DFT results

PBE0-D3(BJ) on r2SCAN+rVV10 geometries gives the reaction W-O + NH3 → W-NH2 + H-O of one molecule with one W-O bond in WO₃ with an amorphous structure (chosen W–O bond of 1.7 Å (attacked W: 5 O neighbours, leaving O: 1 W neighbours)) (remark: a learned potential made the glass; its cells are open ones, with large voids) a theoretical Γ-point band gap of the cell before the molecule is introduced of 4.42 eV and a theoretical zone-centre energy gap of the cell before the neighbouring molecule reacts of 4.55 eV.
PBE0-D3(BJ) on r2SCAN+rVV10 geometries gives the reaction Si-O + HBr → Si-Br + H-O of one molecule with one Si-O bond in non-crystalline SiO₂ of normal mass density from a bond-switching simulation (one scissile bond of 1.64 Å selected for a low-lying transition state, with 4 O around the target Si and 2 Si around the leaving O, whose other bond is at 113° to it) (remark: the glass is a bond-switching model; the highest of 2 saddles) a theoretical Eg(Γ) at the transition state of 6.90 eV.
PBE0-D3(BJ) on r2SCAN+rVV10 geometries gives the reaction Zn-O + NH3 → Zn-NH2 + H-O of one molecule with one Zn-O bond in InGaZnO₄ with an amorphous structure (Zn–O scission at a site chosen as representative, 2.01 Å bond, target Zn bound to 4 O, leaving-group O shared by 2 Zn and 2 In at 107°, 118° and 127° to the cleaved bond) (remark: a learned potential made the glass; the molecule falls apart with next to no barrier) a theoretical Γ-point electronic gap of the cell in the reaction's final state of 3.33 eV.
PBE0-D3(BJ) on r2SCAN+rVV10 geometries gives the reaction Si-H + NH3 → Si-NH2 + H2 of one molecule with one Si-H bond in hydrogenated amorphous silicon, with 10% H (modelled as H12Si108) (at one 1.5 Å bond picked as typical, with the attacked Si bonded to H at 1.50, Si at 2.33, Si at 2.35 and Si at 2.48 Å, and the leaving H to 1 Si) (remark: a learned potential made the glass) a theoretical Γ-point band gap of the cell before the molecule is introduced of 2.23 eV and a theoretical Γ-point electronic gap of the cell in the reaction's final state of 2.22 eV.